Computed values

formula & space group & system & theory & remark & result \\
\hline
Cd4ZnTe5 & R3m & - & r²SCAN+rVV10 & - & dNN(Zn–Te) 2.64 Å; dNN(Cd–Te) 2.80 Å \\
Cl3 Cs1 Yb1 & Pm-3m & - & r²SCAN+rVV10 & - & formation enthalpy -2.62 eV/atom \\
Mn1 O6 Pd1 Te1 & P-31c & at 300 K & r²SCAN+U & - & median group velocity of heat-carrying phonons along the direction of lowest thermal conductivity 2.0 km/s; median heat-carrier lifetime in the least thermally conductive direction 16 ps \\
P2 S8 Zn3 & P-4n2 & - & r2SCAN & - & mean longitudinal optical phonon energy 31 meV \\
C3H5Cl3MnN2 & C2/c & - & r²SCAN+rVV10 & - & F_vib(50 K) 172 meV per atom; F_vib(100 K) 169 meV per atom; F_vib(200 K) 159 meV per atom; F_vib(298 K) 144 meV per atom; F_vib(600 K) 72 meV per atom; F_vib(1000 K) -64 meV per atom \\
I3 Nb1 O1 & C2 & hole-type charge carriers & HSE06 + spin-orbit coupling & - & maximum power factor divided by relaxation time at 300 K 13 ×10¹⁰ W/(m K² s); maximum power factor divided by relaxation time at 600 K 22 ×10¹⁰ W/(m K² s); maximum power factor divided by relaxation time at 900 K 28 ×10¹⁰ W/(m K² s) \\
B6 Br1 K3 O10 & R3m & - & r2SCAN & - & K root mean square displacement (1D RMSD) at 298 K 0.123 Å; B root mean square displacement (1D RMSD) at 298 K 0.082 Å; O root mean square displacement (1D RMSD) at 298 K 0.097 Å; Br root mean square displacement (1D RMSD) at 298 K 0.141 Å \\
ordered Cd0.8Zn0.2S & R3m & - & r2SCAN & - & max. phonon frequency 330 cm^-1; highest Γ-point LO phonon wavenumber 330 cm^-1; average phonon frequency 179 cm^-1; Debye characteristic temperature from the first moment of the phonon spectrum 343 K; largest gap in the phonon spectrum 42 cm^-1; phonon zero-point energy EZP 33.3 meV per atom \\
Mg1 O6 Pt1 Sr3 & R-3c & - & r2SCAN & - & constant-volume specific heat (Cv, 298 K) 0.387 J g⁻¹ K⁻¹ \\
Mg1 O6 V2 & Amm2 & - & r2SCAN & - & powder d_eff 1.23 pm/V; max. d_SHG (all polarizations parallel) 2.04 pm/V; Miller's ratio 0.091 pm/V \\
O6 Se1 Sr1 V1 & P-31c & at 300 K & r2SCAN & - & wavenumber below which vibrational modes carry 50% of the heat current 69 cm^-1; wavenumber below which vibrational modes carry 90% of the heat current 172 cm^-1 \\
O3 S4 Sr3 V2 & P6_3 & - & r2SCAN & - & average self-force constant of Sr 80 N/m; average self-force constant of V 434 N/m; average self-force constant of O 230 N/m; average self-force constant of S 107 N/m \\
AgBS2 & P21 & - & r2SCAN & - & stiffness coefficient c46 -1.7 GPa \\
post-perovskite CaPtO3 & - & at 600 K & r2SCAN & - & frequency at 50% cumulative lattice thermal conductivity for 100 nm grains 130 cm^-1; frequency at 90% cumulative lattice thermal conductivity for 100 nm grains 374 cm^-1 \\
M-YTaO4 & C2/c & - & r2SCAN & - & Y root mean square displacement (1D RMSD) at 298 K 0.063 Å; Ta root mean square displacement (1D RMSD) at 298 K 0.057 Å; O root mean square displacement (1D RMSD) at 298 K 0.077 Å \\
As2 Cs2 Si1 & Ibam & - & r²SCAN+rVV10 & - & max. phonon frequency 412 cm^-1 \\
C1 N2 Zr3 & P-3m1 & - & r2SCAN & - & dNN(Zr–N) 2.29 Å; dNN(Zr–C) 2.31 Å \\
Ni1 O6 Ta1 Ti1 & P4_2nm & - & r²SCAN+U and HSE06 & - & static dielectric constant ε0 30.9 \\
Ge1 Sc2 Se4 & Fd-3m & - & r²SCAN+rVV10 & has imaginary modes; without LO-TO splitting & highest-frequency Γ mode without LO–TO splitting 284 cm^-1 \\
Ag2 Cd1 S2 Se2 Si1 & C2 & - & r2SCAN & - & powder d_eff 11.5 pm/V; max. d_SHG (all polarizations parallel) 20.4 pm/V; Miller's ratio 0.070 pm/V \\
Al2 C1 S1 & P-4m2 & - & r2SCAN & - & longitudinal piezoelectric e constant maximised over direction 0.01 C/m2; piezoelectric coefficient d33 maximized over crystal orientation 0.0 pC/N; max. shear d coefficient 1.2 pC/N; abs(dh) 0.0 pC/N; maximum longitudinal g coefficient 0.4 mV m/N; maximum k_t² 0.0 % \\
Ba1 Ge1 Ir1 O6 & P312 & - & r²SCAN and HSE06 & signs depend on the cell's orientation & piezoelectric strain coefficient d14 0.2 pC/N; piezoelectric strain coefficient d22 3.0 pC/N \\
wurtzite AlN & P63mc & electrons & r²SCAN + spin-orbit coupling & - & 900 K Seebeck coefficient when doped to 1e+18 carriers per cubic centimeter -488 μV/K; 900 K Seebeck coefficient when doped to 1e+19 carriers per cubic centimeter -292 μV/K; 900 K Seebeck coefficient when doped to 1e+20 carriers per cubic centimeter -122 μV/K \\
KAuSe & Cmcm & holes & r²SCAN + spin-orbit coupling & - & maximum S²σ/τ at 300 K for abs(S) ≥ 100 μV/K 5.9 ×10¹⁰ W/(m K² s) \\